Simulation summary

With LAK on r²SCAN geometries, we obtain for a Ga atom (bonded to 4 O at 1.79 to 1.83 Å) in amorphous In-Ga oxide (In:Ga = 1:1) (defect-free, quenched sample 2) (remark: such values missed their lab check; a learned potential made the glass) a ⁷¹Ga quadrupole coupling C_Q (eQV_zz/h) of 12.5 MHz. Calculations on a Ga atom (bonded to 4 O at 1.79 to 1.93 Å) in a-In-Ga-O (cation ratio In:Ga = 1:2) (defect-free, melt-quenched sample 2) with r²SCAN with semicore states (remark: such values missed their lab check; a learned potential made the glass) yield a ⁷¹Ga quadrupole coupling C_Q (eQV_zz/h) of 25.9 MHz. Calculations on a Ga atom (bonded to 4 O; 3.72 Å from the defect) at an O vacancy (charge +2; the missing O was bonded to 2 In and 2 Zn; nearest metals In at 2.4 Å, Zn at 2.4 Å, In at 2.4 Å, Zn at 2.5 Å and Zn at 3.2 Å) in amorphous InGaZnO₄ quenched at 270 K/ps with r2SCAN (remark: such values missed their lab check; a learned potential made the glass) yield a ⁷¹Ga quadrupole coupling C_Q (eQV_zz/h) of 18.4 MHz and an electric-field-gradient (EFG) asymmetry η of 0.40. Calculations on a Ga atom (bonded to 4 O at 1.81 to 1.89 Å) in amorphous multicomponent oxide with In, Ga and Zn cations in a mole ratio of 4:1:1 (defect-free, melt-quenched sample 2) with LAK on r²SCAN geometries (remark: such values missed their lab check; a learned potential made the glass) yield a ⁷¹Ga quadrupole coupling C_Q (eQV_zz/h) of -12.9 MHz. Calculations on a Ga atom (bonded to 4 O; 2.44 Å from the defect) at interstitial H (charge -1; as a hydroxyl; nearest metals Ga at 2.4 Å, Zn at 2.5 Å, Zn at 2.6 Å, Ga at 2.8 Å and Ga at 3.0 Å) in amorphous multicomponent oxide with In, Ga and Zn cations in a mole ratio of 1:1:4 with LAK on r²SCAN geometries (remark: such values missed their lab check; a learned potential made the glass; it may ionize in a larger cell; metals trap two of the electrons, and in HSE06 such forms are almost never as stable as charge +1; the sign means little, as η is near 1) yield a ⁷¹Ga quadrupole coupling C_Q (eQV_zz/h) of 24.8 MHz. Calculations on a Ga atom (bonded to 4 O; to 5 O without the defect; 3.42 Å from the defect) at an O vacancy holding one H (charge +1; as H on metal; the missing O was bonded to 1 In and 3 Ga; nearest metals Ga at 2.0 Å, In at 2.3 Å, Ga at 2.4 Å, Ga at 2.9 Å and In at 3.6 Å) in a-In-Ga-O (cation ratio In:Ga = 1:5) with r2SCAN (remark: such values missed their lab check; a learned potential made the glass) yield a ⁷¹Ga quadrupole coupling C_Q (eQV_zz/h) of -26.9 MHz and an electric-field-gradient (EFG) asymmetry η of 0.29. Calculations on a Ga atom (bonded to 4 O; 3.40 Å from the defect) at interstitial H (charge -1; as a hydroxyl; nearest metals Ga at 2.4 Å, Ga at 2.5 Å, Ga at 2.5 Å, Ga at 2.6 Å and Ga at 2.9 Å) in a-Ga₂O₃ with HSE06 on r²SCAN geometries (remark: such values missed their lab check; a learned potential made the glass; metals trap two of the electrons, and in HSE06 such forms are almost never as stable as charge +1) yield a ⁷¹Ga quadrupole coupling C_Q (eQV_zz/h) of -20.2 MHz. Calculations on a Ga atom (bonded to 4 O; 3.15 Å from the defect) at interstitial H (charge -1; as H on metal; nearest metals Ga at 1.6 Å, Ga at 2.9 Å, Ga at 3.1 Å, In at 3.2 Å and In at 3.2 Å) in amorphous multicomponent oxide with In, Ga and Zn cations in a mole ratio of 1:4:1 with r2SCAN (remark: such values missed their lab check; a learned potential made the glass; usually not the lowest form at this charge; includes a lasting rearrangement of the glass) yield a ⁷¹Ga quadrupole coupling C_Q (eQV_zz/h) of 11.0 MHz and an electric-field-gradient (EFG) asymmetry η of 0.84. Calculations on a Ga atom (bonded to 5 O; 3.90 Å from the defect) at an O vacancy holding one H (charge -1; as H on metal; the missing O was bonded to 1 In and 2 Ga; nearest metals Ga at 1.7 Å, Ga at 1.9 Å, In at 2.0 Å, In at 3.2 Å and Ga at 3.2 Å) in a-In-Ga-O (cation ratio In:Ga = 3:1) with LAK on r²SCAN geometries (remark: such values missed their lab check; a learned potential made the glass; it may ionize in a larger cell; metals trap two of the electrons, and in HSE06 such forms are almost never as stable as charge +1) yield a ⁷¹Ga quadrupole coupling C_Q (eQV_zz/h) of 9.0 MHz. Calculations on a Ga atom (neighbours O at 1.83, 1.84 and 1.84 Å; H at 1.57 Å; nearest metal Ga at 3.07 Å; 1.57 Å from the defect) at an O vacancy holding two H (charge +2; as one H on metal and a hydroxyl; the missing O was bonded to 2 Ga and 1 Zn; nearest metals Ga at 1.7 Å, Zn at 1.9 Å, Ga at 2.5 Å, Ga at 3.1 Å and In at 3.5 Å) in amorphous In-Ga-Zn oxide (In:Ga:Zn = 1:3:2) with r2SCAN (remark: such values missed their lab check; a learned potential made the glass) yield a ⁷¹Ga quadrupole coupling C_Q (eQV_zz/h) of -12.2 MHz and an electric-field-gradient (EFG) asymmetry η of 0.53. Calculations on a Ga atom (bonded to 5 O; 3.84 Å from the defect) at interstitial H (charge +1; as a hydroxyl; nearest metals Ga at 2.5 Å, Ga at 2.5 Å, Zn at 2.5 Å, Zn at 2.5 Å and Ga at 2.6 Å) in amorphous Ga-Zn oxide (Ga:Zn = 5:1) with r2SCAN (remark: such values missed their lab check; a learned potential made the glass; includes a lasting rearrangement of the glass) yield a ⁷¹Ga quadrupole coupling C_Q (eQV_zz/h) of 20.4 MHz and an electric-field-gradient (EFG) asymmetry η of 0.09. With r²SCAN with semicore states, we obtain for a Ga atom (bonded to 4 O at 1.80 to 1.92 Å) in a-Ga-Zn-O (cation ratio Ga:Zn = 1:1) (defect-free, melt-quenched sample 2) (remark: such values missed their lab check; a learned potential made the glass) a ⁷¹Ga quadrupole coupling C_Q (eQV_zz/h) of -13.7 MHz. With r2SCAN, we obtain for a Ga atom (bonded to 4 O; to 5 O without the defect; 3.88 Å from the defect) at interstitial H (charge +1; as a hydroxyl; nearest metals In at 2.6 Å, Zn at 2.7 Å, In at 2.7 Å, Ga at 2.7 Å and In at 2.8 Å) in amorphous In-Ga-Zn oxide (In:Ga:Zn = 3:1:1) (remark: such values missed their lab check; a learned potential made the glass) a ⁷¹Ga quadrupole coupling C_Q (eQV_zz/h) of 20.0 MHz and an electric-field-gradient (EFG) asymmetry η of 0.63. Calculations on a Ga atom (bonded to 4 O; 1.94 Å from the defect) at an O vacancy (charge +2; the missing O was bonded to 2 Ga and 1 Zn; nearest metals Ga at 1.7 Å, Zn at 1.9 Å, Ga at 1.9 Å, Zn at 3.3 Å and In at 3.3 Å) in amorphous In-Ga-Zn oxide (In:Ga:Zn = 1:1:2) with HSE06 on r²SCAN geometries (remark: such values missed their lab check; a learned potential made the glass; the structure isn't a minimum in HSE06; includes a lasting rearrangement of the glass) yield a ⁷¹Ga quadrupole coupling C_Q (eQV_zz/h) of 12.7 MHz. Calculations on a Ga atom (bonded to 4 O; 3.05 Å from the defect) at an O vacancy holding one H (charge -1; as H on metal; the missing O was bonded to 1 Ga and 3 Zn; nearest metals Zn at 1.5 Å, Zn at 1.6 Å, Zn at 1.8 Å, Zn at 2.0 Å and Zn at 3.3 Å) in a-Ga-Zn-O (cation ratio Ga:Zn = 1:2) with HSE06 on r²SCAN geometries (remark: such values missed their lab check; a learned potential made the glass; metals trap two of the electrons, and in HSE06 such forms are almost never as stable as charge +1) yield a ⁷¹Ga quadrupole coupling C_Q (eQV_zz/h) of 18.1 MHz. With LAK on r²SCAN geometries, we obtain for a Ga atom (bonded to 5 O; 3.86 Å from the defect) at an O vacancy holding one H (charge +1; as H on metal; the missing O was bonded to 2 In and 2 Zn; nearest metals Zn at 1.8 Å, Zn at 1.9 Å, In at 2.2 Å, In at 2.6 Å and Ga at 3.4 Å) in amorphous In-Ga-Zn oxide (In:Ga:Zn = 2:1:2) (remark: such values missed their lab check; a learned potential made the glass) a ⁷¹Ga quadrupole coupling C_Q (eQV_zz/h) of 11.7 MHz.